Simulation summary

We ran HSE06-D3(BJ)//r²SCAN+rVV10 with a CCSD(T) cluster correction on the reaction SiH4(g) + Cl* → SiH3* + HCl(g) (exchange with a surface group; the two bonds swap partners) at a surface Si atom on Cl:Si(111) surface (1.15 nm² surface cell) (remark: not checked against measurements; a lower path may exist) and found that its activation barrier (from the adsorbed state) is 4.50 eV, its transition-state energy (relative to the separated reactants) is 4.34 eV, its reverse barrier (from the adsorbed products) is 3.93 eV and its overall barrier (largest rise from any state to a later one, desorption included) is 4.50 eV.

When the ligand transfer Cl* + Zn(C2H5)2 → C2H5* + ZnCl(C2H5), which hands C2H5 to a top Ga atom (originally bonded to 3 N and 2 Cl) on GaN(0001), with three Cl for every four top Ga atoms (1.05 nm² cell) is calculated with r²SCAN+rVV10 (remark: this method missed its lab check on barriers; the polar slab has an unscreened field), the activation barrier (from the start of the path) is 0.82 eV, the transition-state energy (relative to the separated reactants) is 0.37 eV, the reverse barrier (from the adsorbed products) is 1.13 eV and the overall barrier (largest rise from any state to a later one, desorption included) is 0.82 eV.